Computed values

Crystal, System, Functional, Remark, Result
CH₃C adsorbed on Mo(321), A = 1.11 nm², r2SCAN+rVV10//rev-vdW-DF2, -, "adlayer formation energy per adsorbate at 0.9/nm², with gaseous CH₄ and H₂ as reference states 0.97 eV; adlayer formation energy per adsorbate at 2.7/nm², with gaseous CH₄ and H₂ as reference states 0.91 eV; adlayer formation energy per adsorbate at 4.5/nm², with gaseous CH₄ and H₂ as reference states 0.93 eV; adlayer formation energy per adsorbate at 5.4/nm², with gaseous CH₄ and H₂ as reference states 0.93 eV; adlayer formation energy per adsorbate at 7.2/nm², with gaseous CH₄ and H₂ as reference states 1.08 eV; adlayer formation energy per adsorbate at 9.0/nm², with gaseous CH₄ and H₂ as reference states 1.30 eV"
layer of adsorbed NH on aluminum-terminated Al₃Ti (110), A = 1.4 nm², rev-vdW-DF2, "not checked against measurements; the surface itself rearranges; at best metastable in rev-vdW-DF2; may be far too high, as forms that rebuild the surface were set aside", "adlayer formation energy per adsorbate at 15.0/nm², with gaseous NH₃ and H₂ as reference states -0.73 eV"
Al/Co-terminated CoAl(110) with an adlayer of N atoms, A = 0.91 nm², optB88-vdW//rev-vdW-DF2, not checked against measurements; the program warned about an electronic state, "average formation energy per adsorbate with respect to N₂ gas, 4.4 adsorbates/nm² -0.48 eV; average formation energy per adsorbate with respect to N₂ gas, 6.6 adsorbates/nm² -0.37 eV"
CH₃C-covered Al-terminated θ-CuAl₂(001), A = 1.46 nm², RPBE//rev-vdW-DF2, not checked against measurements, "adlayer formation energy per adsorbate at 0.7/nm², with gaseous CH₄ and H₂ as reference states 1.96 eV; adlayer formation energy per adsorbate at 2.7/nm², with gaseous CH₄ and H₂ as reference states 1.97 eV"
Al/Ir-terminated IrAl(110) with an adlayer of O atoms, A = 1.02 nm², rev-vdW-DF2, not checked against measurements, "average formation energy per adsorbate with respect to O₂ gas, 1.0 adsorbates/nm² -2.80 eV; average formation energy per adsorbate with respect to O₂ gas, 3.9 adsorbates/nm² -3.05 eV; average formation energy per adsorbate with respect to O₂ gas, 5.9 adsorbates/nm² -3.02 eV; average formation energy per adsorbate with respect to O₂ gas, 7.8 adsorbates/nm² -3.01 eV"
adlayer of MoCp on Si-terminated Mo3Si(110), A = 2.03 nm², RPBE//rev-vdW-DF2, "not checked against measurements; a forced packing, past saturation", "average formation energy per adsorbate at a coverage of 4.4 nm⁻², relative to bulk Mo and gas-phase CH₄ and H₂ 7.08 eV; average formation energy per adsorbate at a coverage of 5.9 nm⁻², relative to bulk Mo and gas-phase CH₄ and H₂ 7.76 eV"
an adlayer of atomic F on Si-terminated Mo5Si3(110), 1.01 nm² cell, rev-vdW-DF2, "not checked against measurements; the surface itself rearranges; may be far too high, as forms that rebuild the surface were set aside", "average formation energy per adsorbate with respect to F₂ gas, 16.9 adsorbates/nm² -3.50 eV"
rhodium (211) substrate carrying an adsorbed layer of atomic aluminum, A = 1.07 nm², rev-vdW-DF2, not checked against measurements, mean formation energy per adsorbate under Al-rich conditions (μ_Al of the bulk solid) at 16.9 nm⁻² -1.16 eV
an adlayer of OH on Si-terminated C54-TiSi2(111), 1.36 nm² cell, rev-vdW-DF2, not checked against measurements; the surface itself rearranges; lies above a mixture of thinner and denser layers in rev-vdW-DF2, "adlayer formation energy per adsorbate at 2.2/nm², with gaseous H₂O and H₂ as reference states -0.99 eV; adlayer formation energy per adsorbate at 4.4/nm², with gaseous H₂O and H₂ as reference states -1.06 eV"
Co/Si-terminated CoSi₂(110) with an adlayer of N atoms, A = 1.21 nm², optB88-vdW//rev-vdW-DF2, "not checked against measurements; the surface itself rearranges; lies above a mixture of thinner and denser layers in rev-vdW-DF2; may be far too high, as forms that rebuild the surface were set aside", "average formation energy per adsorbate with respect to N₂ gas, 9.9 adsorbates/nm² -0.52 eV; average formation energy per adsorbate with respect to N₂ gas, 13.2 adsorbates/nm² -0.53 eV"
NH₂-covered Al/Sc-terminated Al₃Sc(111), A = 1.16 nm², optB88-vdW//rev-vdW-DF2, not checked against measurements; the surface itself rearranges; at best metastable in rev-vdW-DF2, "adlayer formation energy per adsorbate at 13.8/nm², with gaseous NH₃ and H₂ as reference states -0.36 eV"
"SiCl/PtSi(011), Si-terminated (axes b < a < c)", A = 1.58 nm², rev-vdW-DF2, not checked against measurements; the surface itself rearranges; at best metastable in rev-vdW-DF2, "mean formation energy per adsorbate at 10.1 per nm², referenced to SiH₄(g), HCl(g) and H₂(g) -1.03 eV"
an adlayer of MeCp on Hf/N-terminated HfN(100), 1.54 nm² cell, RPBE//rev-vdW-DF2, not checked against measurements, "adlayer formation energy per adsorbate at 0.6/nm², with gaseous CH₄ and H₂ as reference states 6.38 eV; adlayer formation energy per adsorbate at 1.3/nm², with gaseous CH₄ and H₂ as reference states 6.48 eV; adlayer formation energy per adsorbate at 1.9/nm², with gaseous CH₄ and H₂ as reference states 6.49 eV; adlayer formation energy per adsorbate at 2.6/nm², with gaseous CH₄ and H₂ as reference states 6.65 eV; adlayer formation energy per adsorbate at 3.2/nm², with gaseous CH₄ and H₂ as reference states 6.99 eV"
"CHC adlayer on Si-terminated RhSi(011), MnP structure type, axes chosen so that b < a < c", A = 1.58 nm², r2SCAN+rVV10//rev-vdW-DF2, not checked against measurements, "adlayer formation energy per adsorbate at 0.6/nm², with gaseous CH₄ and H₂ as reference states 3.56 eV; adlayer formation energy per adsorbate at 2.5/nm², with gaseous CH₄ and H₂ as reference states 3.57 eV; adlayer formation energy per adsorbate at 3.2/nm², with gaseous CH₄ and H₂ as reference states 3.74 eV; adlayer formation energy per adsorbate at 8.8/nm², with gaseous CH₄ and H₂ as reference states 4.24 eV; adlayer formation energy per adsorbate at 10.1/nm², with gaseous CH₄ and H₂ as reference states 4.30 eV"
CN adsorbed on Cu(111), A = 0.9 nm², rev-vdW-DF2, the surface itself rearranges, "mean formation energy per adsorbate at 7.8 per nm², referenced to CH₄(g), NH₃(g) and H₂(g) 2.94 eV"
Cl* adlayer on Si-terminated ZrSi₂(021) (cell axes c < a < b), A = 0.92 nm², optB88-vdW//rev-vdW-DF2, not checked against measurements; the surface itself rearranges, "average formation energy per adsorbate with respect to Cl₂ gas, 8.7 adsorbates/nm² -2.11 eV"
layer of Si adatoms on the Si-terminated (111) surface of NiSi₂, A = 1.15 nm², optB88-vdW//rev-vdW-DF2, not checked against measurements; at best metastable in rev-vdW-DF2, "adlayer formation energy per adsorbate at 16.5/nm², with gaseous SiH₄ and H₂ as reference states 0.19 eV"
NH₂ adsorbed on Ru(0001), A = 1.02 nm², rev-vdW-DF2, lies above a mixture of thinner and denser layers in rev-vdW-DF2, "adlayer formation energy per adsorbate at 5.9/nm², with gaseous NH₃ and H₂ as reference states -0.64 eV"
Al(CH₃) adsorbed on Co(0001), A = 0.85 nm², RPBE//rev-vdW-DF2, "not checked against measurements; at best metastable in rev-vdW-DF2; a forced packing, past saturation", "average formation energy per adsorbate at a coverage of 11.8 nm⁻², relative to bulk Al and gas-phase CH₄ and H₂ 0.86 eV"
NH-covered Al-terminated γ-TiAl(110), A = 1.37 nm², r2SCAN+rVV10//rev-vdW-DF2, not checked against measurements; the slab's lower magnetic state isn't used, "adlayer formation energy per adsorbate at 0.7/nm², with gaseous NH₃ and H₂ as reference states -1.08 eV; adlayer formation energy per adsorbate at 2.2/nm², with gaseous NH₃ and H₂ as reference states -1.08 eV; adlayer formation energy per adsorbate at 4.4/nm², with gaseous NH₃ and H₂ as reference states -1.08 eV; adlayer formation energy per adsorbate at 6.6/nm², with gaseous NH₃ and H₂ as reference states -1.04 eV; adlayer formation energy per adsorbate at 8.8/nm², with gaseous NH₃ and H₂ as reference states -1.01 eV"
CN-covered Si/Ti-terminated Ti₅Si₃(0001), A = 1.44 nm², rev-vdW-DF2, not checked against measurements; the surface itself rearranges; at best metastable in rev-vdW-DF2, "mean formation energy per adsorbate at 6.9 per nm², referenced to CH₄(g), NH₃(g) and H₂(g) 1.67 eV; mean formation energy per adsorbate at 8.3 per nm², referenced to CH₄(g), NH₃(g) and H₂(g) 1.83 eV"
an adlayer of atomic C on Si-terminated hexagonal MoSi2(10-11), 1.07 nm² cell, optB88-vdW//rev-vdW-DF2, not checked against measurements; the surface itself rearranges; lies above a mixture of thinner and denser layers in rev-vdW-DF2, "adlayer formation energy per adsorbate at 9.4/nm², with gaseous CH₄ and H₂ as reference states 2.16 eV"
C₂H₅ adsorbed on Ni(111), A = 0.85 nm², rev-vdW-DF2, "not checked against measurements; a forced packing, past saturation", "adlayer formation energy per adsorbate at 9.4/nm², with gaseous CH₄ and H₂ as reference states 1.96 eV; adlayer formation energy per adsorbate at 10.6/nm², with gaseous CH₄ and H₂ as reference states 2.28 eV"
"IrSi(011) (axes b < a < c), Si-terminated, with an atomic Ir adlayer", A = 1.57 nm², optB88-vdW//rev-vdW-DF2, not checked against measurements; the surface itself rearranges; lies above a mixture of thinner and denser layers in rev-vdW-DF2, mean formation energy per adsorbate under Ir-rich conditions (μ_Ir of the bulk solid) at 2.5 nm⁻² 1.01 eV; mean formation energy per adsorbate under Ir-rich conditions (μ_Ir of the bulk solid) at 5.1 nm⁻² 0.91 eV; mean formation energy per adsorbate under Ir-rich conditions (μ_Ir of the bulk solid) at 7.6 nm⁻² 0.82 eV
an adlayer of atomic O on Ni/Si-terminated NiSi(010) (axes b < a < c), 1.16 nm² cell, r2SCAN+rVV10//rev-vdW-DF2, "not checked against measurements; may be too high, as it was run without spin", "average formation energy per adsorbate with respect to O₂ gas, 0.9 adsorbates/nm² -3.82 eV; average formation energy per adsorbate with respect to O₂ gas, 3.5 adsorbates/nm² -3.82 eV"
an adlayer of IrCp on Ir(111), 1.61 nm² cell, rev-vdW-DF2, not checked against measurements, "average formation energy per adsorbate at a coverage of 4.3 nm⁻², relative to bulk Ir and gas-phase CH₄ and H₂ 5.35 eV"
Cp adlayer on Si-terminated NbSi₂(101̄2), A = 2.05 nm², r2SCAN+rVV10//rev-vdW-DF2, not checked against measurements, "adlayer formation energy per adsorbate at 3.9/nm², with gaseous CH₄ and H₂ as reference states 6.16 eV; adlayer formation energy per adsorbate at 4.4/nm², with gaseous CH₄ and H₂ as reference states 6.37 eV; adlayer formation energy per adsorbate at 5.9/nm², with gaseous CH₄ and H₂ as reference states 6.77 eV"
an adlayer of NH2 on Si-terminated tetragonal WSi2(112), 1.24 nm² cell, rev-vdW-DF2, not checked against measurements; the surface itself rearranges, "adlayer formation energy per adsorbate at 13.7/nm², with gaseous NH₃ and H₂ as reference states -0.50 eV; adlayer formation energy per adsorbate at 16.1/nm², with gaseous NH₃ and H₂ as reference states -0.26 eV"
platinum (111) substrate carrying an adsorbed layer of atomic silicon, A = 1.29 nm², rev-vdW-DF2, -, "adlayer formation energy per adsorbate at 0.8/nm², with gaseous SiH₄ and H₂ as reference states -1.85 eV; adlayer formation energy per adsorbate at 2.3/nm², with gaseous SiH₄ and H₂ as reference states -1.80 eV; adlayer formation energy per adsorbate at 4.7/nm², with gaseous SiH₄ and H₂ as reference states -1.71 eV; adlayer formation energy per adsorbate at 5.4/nm², with gaseous SiH₄ and H₂ as reference states -1.62 eV; adlayer formation energy per adsorbate at 9.3/nm², with gaseous SiH₄ and H₂ as reference states -1.21 eV; adlayer formation energy per adsorbate at 15.5/nm², with gaseous SiH₄ and H₂ as reference states -0.82 eV"
adlayer of Cp on Mo/N-terminated β-Mo2N(001), A = 1.62 nm², RPBE//rev-vdW-DF2, "not checked against measurements; a forced packing, past saturation; the program warned about an electronic state", "adlayer formation energy per adsorbate at 4.3/nm², with gaseous CH₄ and H₂ as reference states 6.76 eV; adlayer formation energy per adsorbate at 5.6/nm², with gaseous CH₄ and H₂ as reference states 7.49 eV"
"C-adsorbed δ-Ni₂Si(100) (Ni termination, axis order b < a < c)", A = 1.05 nm², optB88-vdW//rev-vdW-DF2, not checked against measurements, "adlayer formation energy per adsorbate at 1.0/nm², with gaseous CH₄ and H₂ as reference states 2.58 eV"
CH₃O-covered Co/Si-terminated CoSi(100), A = 1.17 nm², optB88-vdW//rev-vdW-DF2, not checked against measurements, "mean formation energy per adsorbate at 0.9 per nm², referenced to CH₄(g), H₂O(g) and H₂(g) 0.03 eV; mean formation energy per adsorbate at 2.6 per nm², referenced to CH₄(g), H₂O(g) and H₂(g) 0.03 eV; mean formation energy per adsorbate at 5.1 per nm², referenced to CH₄(g), H₂O(g) and H₂(g) 0.08 eV; mean formation energy per adsorbate at 6.0 per nm², referenced to CH₄(g), H₂O(g) and H₂(g) 0.18 eV"